{"formula": "Mg3CdTe4", "sg": "#215", "case": "As-for-Mg substitution, ordered alloy, at the chemical-potential limit that minimizes the defect formation energy, μ_As = 0 eV and μ_Mg = -1.96 eV referenced to the elements", "xc": "r2SCAN+rVV10 with HSE06 band edges", "remark": "not checked against measurements", "formation energy at the VBM for charge state +1 [eV]": 0.10, "formation energy at the VBM for charge state 0 [eV]": 1.76, "formation energy at the VBM for charge state -1 [eV]": 3.87, "formation energy at the VBM for charge state -2 [eV]": 6.56, "E_form (EF at midgap) [eV]": 1.47}
{"formula": "BiSbTe3", "sg": "#10", "case": "P-for-Bi substitution, ordered alloy, at the chemical-potential limit that minimizes the defect formation energy, μ_P = 0 eV and μ_Bi = -0.67 eV referenced to the elements", "xc": "r2SCAN+rVV10 with HSE06 band edges", "remark": "an unsure finite-size correction; not checked against measurements", "formation energy at the VBM for charge state 0 [eV]": 0.61, "E_form (EF at midgap) [eV]": 0.61}
{"formula": "WO3", "sg": "#14", "case": "vanadium-for-W substitution, under the most favourable growth conditions for the dopant, Δμ_V = -5.89 eV and Δμ_W = -5.96 eV relative to the elemental phases", "xc": "r2SCAN with HSE06 band edges", "remark": "not checked against measurements", "formation energy at the VBM for charge state +3 [eV]": -1.44, "formation energy at the VBM for charge state +2 [eV]": -0.68, "formation energy at the VBM for charge state 0 [eV]": 2.10, "formation energy at the VBM for charge state -1 [eV]": 2.92}
{"formula": "rhombohedral perovskite LaAlO3", "case": "Co-for-Al substitution, under the most favourable growth conditions for the dopant, Δμ_Co = 0 eV and Δμ_Al = -5.19 eV relative to the elemental phases", "xc": "r2SCAN with HSE06 band edges", "remark": "not converged with the cell's size; not checked against measurements", "formation energy at the VBM for charge state +2 [eV]": -1.97}